clean W(100) surface, one impact of a neutral 15 eV He atom, incident along the normal, on a line that passes 1.16 Å from W at the top and 1.63 Å from W at the top, slab at 0 K
functional: PBEsol on r2SCAN geometries
remark: not checked against measurements; one trajectory, not a mean; too near zero to tell its sign
lasting change in total energy on going from the undisturbed target and free incident particle to the relaxed target plus any departed particles at rest: -0.11 eV

Hf(HBr)NBr3(a) → HfNBr3(a) + HBr(a), HfN(100), Hf/N termination
functional: r2SCAN+rVV10//rev-vdW-DF2
remark: the same calculation in rev-vdW-DF2 missed its lab check; freeing the products takes more than this barrier; only an estimate, as no saddle converged; a reactant or product has no intact minimum
E_TS − E_IS, with the adsorbed reactant as initial state: 0.28 eV

TiN/o-Hf0.5Zr0.5O2/TiN stack in short circuit ((001)-oriented Pca2_1 film, Ti-terminated (111) electrodes), 8 cation planes thick, ordered alloy, rock-salt TiN strained to fit the film, abrupt single-domain model, polarization counted from cubic fluorite, with Ta in place of the metal of the electrode's first plane at its top interface
functional: PBEsol with a finer k-mesh on r2SCAN+rVV10 geometries
remark: not checked against measurements
energy per unit area for upward polarization relative to downward: -0.19 J/m2

subsurface O migration toward the (111) surface of Rh, the most weakly bound atom of an adsorbed layer of 14.2 O atoms/nm² (8 per cell), with the others left on the surface, from its most stable site 2.15 to 4.3 Å deep to that up to 2.15 Å deep
functional: BEEF-vdW on rescaled rev-vdW-DF2 geometries
remark: not checked against measurements
zero-point-exclusive overall barrier height: 1.14 eV

4H-carborundum, sulfur incorporated on the carbon sublattice next to vanadium incorporated on the silicon sublattice, 4H polytype, charge 0, spin 3/2, on the quasi-cubic site of C and the quasi-cubic site of Si, about Cs symmetry, nucleus: Si with 4 C at 1.83 to 1.93 Å, 2.71 Å from the atom with the most spin, mean of 2 alike
functional: hybrid DFT (HSE06)
remark: the isotropic part lacks core polarization
weakest principal silicon-29 hyperfine coupling: -7.66 MHz
²⁹Si principal hyperfine coupling constant (intermediate in magnitude): -8.14 MHz
largest-magnitude principal component of A(²⁹Si): -9.15 MHz

Ta4N5 in #87, interstitial chromium (Cr(i)) diffusion
functional: DFT (r2SCAN)
remark: not checked against measurements; a lower path may be missing
diffusion barrier along [001]: 4.45 eV
upper bound on the migration barrier for three-dimensional diffusion: 4.99 eV
solution energy at the highest saddle point, relative to bulk Cr: 5.66 eV

second transition state in the aqueous oxidation of the Si-H bond of SiH2(SiH3)-H (a cluster model of silicon) by H2O2 with NH3, 3 further explicit waters, etchant at 1 mol/L, its parts already together, multistep oxidation; at this point: H-O forms, Si-H breaks and O-O breaks
functional: ωB97M-V/SMD//B3LYP-D4
Wiberg bond order (WBO) of the silicon–hydrogen bond to the leaving group: 0.54
IAO net charge q(Si) of the central atom: 0.64 e
IAO atomic charge on the departing H atom: -0.19 e

intermediate of the gas-phase ligand exchange TiHCpCl2 + BH3 → TiH2CpCl + BH2Cl, singlet, with both the old and the new bonds
functional: ωB97X-D3(BJ)
molar entropy at 298 K and 1 bar referenced to the isolated reactants: -160.2 J/(mol K)
Ti–B distance for the extra bond between the two reactants: 2.24 Å
Mayer bond order of the additional Ti–B bond between the two reactants: 0.41
Ti–H distance for the extra bond between the two reactants: 2.05 Å
Mayer bond order of the additional Ti–H bond between the two reactants: 0.21
Hirshfeld fragment charge (first reactant): 0.13 e

baddeleyite (zirconium oxide), (F(O) + N(O)) complex, charge -1, spin 1/2, on the O site with 4 Zr at a mean 2.21 Å and the O site with 3 Zr at a mean 2.09 Å, about C1 symmetry, nucleus: F with 3 Zr at 2.18 to 2.31 Å, part of the defect, 2.18 Å from the atom with the most spin
functional: hybrid DFT (HSE06)
Voronoi spin population of the atom: 0.011 electrons
p-orbital spin population in the atom's PAW sphere: 0.002 electrons

gas-phase reaction IrCl3 + H2 → IrHCl2 + HCl
functional: CCSD(T)//ωB97M-V
remark: not checked against measurements; the program warned about an electronic state; oxidative addition wasn't searched
Δ‡H (one step, 298 K, from separated reactants): 37.5 kJ/mol

gaseous Os(C5Me5)(C6H9O) (C6H9O has SMILES C=C(C)C=C(C)[O-]), from the crystal with space group P212121, 4 formula units per primitive cell, hypothetical packing copied from the Ru analogue
functional: rev-vdW-DF2
magnitude of the molecular dipole: 3.18 D
mean Os–O bond distance: 2.174 Å
mean Os–C bond distance: 2.197 Å

α-cristobalite SiO2(101) with 4.9 NH2 per nm², etch step (*O)3SiF + HF(g) + HF(g) → (*O)2SiF2 + *OH + HF(g) (HF breaking the Si-O back bond, with a second HF as the proton's relay), 1.63 nm² cell
functional: rev-vdW-DF2//r2SCAN+rVV10
remark: r2SCAN+rVV10 missed its lab check on barriers; a better way to the gas may need less; the surface is metastable, as it has a lower form
overall barrier height (greatest energy of any state above any preceding one, desorption steps included): 1.62 eV

amorphous In-Zn oxide (In:Zn = 2:1), Zn atom (bonded to 4 O; 2.65 Å from the defect) at interstitial H (charge -1; as a hydroxyl; nearest metals Zn at 2.3 Å, Zn at 2.4 Å, Zn at 2.7 Å, In at 2.7 Å and In at 3.0 Å)
functional: DFT (r2SCAN)
remark: such values missed their lab check; a learned potential made the glass; it may ionize in a larger cell; metals trap two of the electrons, and in HSE06 such forms are almost never as stable as charge +1
⁶⁷Zn quadrupole coupling constant (C_Q): 31.2 MHz
asymmetry parameter of the nuclear quadrupole interaction: 0.17

β-trisilicon tetranitride in #176, (Mg(Si) + Si(N)) complex, on the N site with 3 Si neighbours at a mean 1.74 Å, net spin 0 μB at charge -1 and 1 μB at charge -2, in a metastable form at charge -1
functional: HISS
mass-weighted atomic displacement between the relaxed -1 and -2 charge states: 3.34 amu^½ Å
max. atomic displacement, -1/-2: 0.49 Å

aqueous cleavage of the Si-O bond of Si(SiH3)3-OH (a cluster model of silicon) by water (helped by H3PO4), 3 further explicit waters, etchant at 1 mol/L, direct path with no adduct
functional: ωB97M-V/SMD//B3LYP-D4
remark: this method missed its lab check; the change with temperature is unreliable
ΔG‡ at 80 °C (maximum rise in G from the reactants or any prior minimum): 84.7 kJ/mol
base-10 logarithm of the per-bond Eyring rate in s⁻¹ at 80 °C and an etchant concentration of 1 mol L⁻¹: 0.3
ΔG‡ at 160 °C (maximum rise in G from the reactants or any prior minimum): 101.5 kJ/mol
base-10 logarithm of the per-bond Eyring rate in s⁻¹ at 160 °C and an etchant concentration of 1 mol L⁻¹: 0.7

magnesium and zirconium co-doped AlN, hexagonal BN-like polymorph with planarity enforced, 8.33% and 8.33% of cation sites respectively, clamped to the wurtzite phase's (0001) plane at -3% biaxial strain, one quasi-random Al40Mg4Zr4N48 cell
functional: r2SCAN+rVV10
cell volume per cation: 19.37 Å³
c/a: 1.532
mean of the two in-plane normal stresses (positive in tension): -49.1 GPa

a-InZnO (In:Zn = 5:1), In atom (with a share of the trapped electrons; neighbours O at 2.11, 2.17, 2.17 and 2.62 Å; nearest metal In at 2.78 Å; 3.29 Å from the defect) at interstitial H (charge -1; as a hydroxyl; nearest metals In at 2.7 Å, In at 2.7 Å, In at 2.9 Å, In at 3.3 Å and In at 3.3 Å)
functional: DFT (r2SCAN)
remark: a learned potential made the glass; metals trap two of the electrons, and in HSE06 such forms are almost never as stable as charge +1; includes a lasting rearrangement of the glass
change in atomic-sphere s occupancy Δn_s (same atom, with the defect minus without): 0.13

Mo2C (molybdenum hemicarbide) in #60, K(Mo)
functional: PBEsol on r2SCAN geometries
remark: not checked against measurements
K impurity formation energy, referenced to bulk K and bulk Mo: 6.00 eV

transition state for gas-phase ligand exchange between SnCl2 and SiH2Cl2 to give SnHCl and SiHCl3, singlet path
functional: ωB97X-D3(BJ)
Sn-Cl distance (breaking bond): 2.57 Å
bond order (Mayer) of the Sn–Cl bond undergoing cleavage: 0.52
Si-H distance (breaking bond): 1.61 Å
bond order (Mayer) of the Si–H bond undergoing cleavage: 0.56
Sn···H separation in the nascent bond: 1.93 Å
Sn–H Mayer bond order (forming bond): 0.37

Si (elemental silicon), (Al(Si) + O(i)) complex, net spin 0 μB at charge +1 and 1 μB at charge 0
functional: DD-r2SCAN
remark: one charge is never the lowest (negative U); one vibration describes it poorly; such values missed their lab check
effective phonon energy ħΩ in charge state +1, along the +1/0 configuration coordinate: 37 meV
effective phonon energy ħΩ in charge state 0, along the +1/0 configuration coordinate: 23 meV

clean Mo(110) surface, band of the bend of CH bonded to two C, Mo and Pt (mixed with the rock of CH3 bonded to C; bend of CH bonded to two C and three Mo; one mode per cell) at the reacting site after the step Pt(MeCp)Me3 → Pt(MeCp)Me2* + Me*, 1.1 nm² cell
functional: DFT-PBEsol
remark: such values missed their lab check in r2SCAN+rVV10; other bonds also changed, which the equation doesn't show; the product may have lower forms
harmonic wavenumber: 994 1/cm

Ti2N in P42/mnm, P trapped at a vacancy of N
functional: PBEsol on rescaled r2SCAN geometries
remark: not checked against measurements; the lowest interstitial has a host atom off its site, which may take a high barrier to reach; in the undisturbed crystal it would dissolve less, bind to vacancies more strongly and perhaps move faster
log₁₀(N_vac/N_host) for a trapped P fraction of 0.5 at T = 100 °C: -26.9
log₁₀(N_vac/N_host) for a trapped P fraction of 0.5 at T = 400 °C: -14.7
log₁₀(N_vac/N_host) for a trapped P fraction of 0.5 at T = 800 °C: -9.1

initially clean Cu(100) with 7.9 Cl atoms added per nm², recoil ejection of Cl from the surface, kick along the outward normal to the Cl atom, which has 4 Cl-Cu bonds to the surface and is outermost, 1.01 nm² cell at 0 K, one trajectory after a recoil of 3.582 eV
functional: r2SCAN molecular dynamics
restoring force on Cl at 13.54 fs: 1.64 eV/Å
restoring force on Cl at 25.32 fs: 1.55 eV/Å
restoring force on Cl at 42.02 fs: 1.17 eV/Å
restoring force on Cl at 62.39 fs: 0.75 eV/Å
restoring force on Cl at 82.54 fs: 0.40 eV/Å
restoring force on Cl at 109.22 fs: 0.28 eV/Å

dissociation of Al(C2H5)3* into Al(C2H5)2* and C2H5* on the Al/Rh-terminated RhAl(110) surface precovered with 15.8 Rh atoms per nm², 1.01 nm² cell
functional: rev-vdW-DF2
length of the breaking Al-C bond in the transition state: 2.88 Å
imaginary frequency of the transition state (magnitude, rigid slab): 42 1/cm
total net Bader charge of the adsorbed species in the TS geometry: 0.93 e
ZPE difference between transition state and initial state: -0.02 eV

cubic yttrium(III) oxide in #206, Sn(Y), charge -2, spin 1/2, on the Y site with 6 O at a mean 2.28 Å, about C3 symmetry, nucleus: Y with 6 O at 2.25 to 2.32 Å, 5.9 Å from the atom with the most spin, mean of 3 alike
functional: hybrid DFT (HSE06)
remark: this charge is never the stable one
Voronoi spin population of the atom: 0.001 electrons
integrated d spin density inside the atomic PAW sphere: 0.001 electrons

reaction CH3OH* → CH3* + OH* on Ir(111) precovered with 1.9 (MeCp) per nm², 1.61 nm² cell
functional: harmonic transition-state theory on optB88-vdW//rev-vdW-DF2
remark: the same calculation in rev-vdW-DF2 missed its lab check on clean surfaces' barriers
log10 of the forward rate constant in s⁻¹ at 200 °C: -7.6
log10 of the forward rate constant in s⁻¹ at 300 °C: -4.3
log10 of the forward rate constant in s⁻¹ at 400 °C: -1.9
log10 of the site-normalized backward rate constant in s⁻¹ at unit coverages, 300 °C: -6.8
log10 of the reactive sticking probability at 300 °C, assuming no blocking by the layer: -14.3

bare TiN(100), ordered monolayer of the thiol C12H23F3S (R-SH → RS* + ½ H2, R = 12,12,12-trifluorododecyl), 3.2 molecules per nm², 2 per cell
functional: BEEF-vdW on rev-vdW-DF2 geometries
remark: not checked against measurements
average reaction energy per adsorbate (uncoated surface and gas as reference, negative = favourable): -1.68 eV
work function of the bare surface: 3.14 eV

Zn_Hf near the a-HfO2/a-In3GaZn2O8 interface, 0.9 Å into the amorphous HfO2 from interface 2, at a site bonded to 8 O
functional: hybrid DFT (HSE06)
remark: one site in one model; a metastable level; includes a wider rearrangement of the stack; involves a charge at which the stack's own anions bond to each other; this method missed its lab check
0/-1 trap level above the valence band edge of amorphous In3GaZn2O8: 2.01 eV
E_CBM(a-In3GaZn2O8) − ε(0/-1): 0.25 eV
0/-1 trap level above the valence band edge of amorphous HfO2: 1.96 eV
E_CBM(a-HfO2) − ε(0/-1): 3.59 eV

a-InGaO (In:Ga = 1:2), Ga atom (bonded to 4 O; 3.16 Å from the defect) at interstitial H (charge +1; as a hydroxyl; nearest metals In at 2.5 Å, In at 2.5 Å, In at 2.7 Å, Ga at 2.7 Å and Ga at 2.7 Å)
functional: LAK on r2SCAN geometries
remark: such values missed their lab check; a learned potential made the glass
C_Q (e²qQ/h) of ⁷¹Ga: 10.4 MHz

SiH(N(CH3)2)3(g) + AlCl3(g) → SiCl(N(CH3)2)3(g) + AlHCl2(g)
functional: transition-state theory with Eckart tunneling on PBE0-D3(BJ)//ωB97X-D3(BJ)
remark: not checked against measurements; the pair may be trapped as a complex
decadic logarithm of the reaction rate constant in cm³ per molecule per second at 100 °C in the high-pressure limit: -17.7
decadic logarithm of the reaction rate constant in cm³ per molecule per second at 200 °C in the high-pressure limit: -17.3
decadic logarithm of the reaction rate constant in cm³ per molecule per second at 300 °C in the high-pressure limit: -17.0
decadic logarithm of the reaction rate constant in cm³ per molecule per second at 400 °C in the high-pressure limit: -16.8

O diffusion into the Sc-terminated ScSi(010) surface, axes c < a < b, the most weakly bound atom of an adsorbed layer of 5.2 O atoms/nm² (3 per cell), with the others left on the surface, from its most stable site on the surface to that up to 2.15 Å deep
functional: r2SCAN+rVV10 on rescaled rev-vdW-DF2 geometries
remark: not checked against measurements
zero-point-exclusive overall barrier height: 0.99 eV

In-Ga-Zn oxide (amorphous, 3:2:1 metal atomic ratio), O atom (bonded to 1 In and 2 Ga; 3.89 Å from the defect) at interstitial H (charge -1; as H on metal; nearest metals In at 1.9 Å, In at 1.9 Å, Zn at 2.3 Å, In at 2.7 Å and Ga at 3.3 Å)
functional: LAK on r2SCAN geometries
remark: such values missed their lab check; a learned potential made the glass; usually not the lowest form at this charge
¹⁷O quadrupole coupling constant (C_Q): 4.49 MHz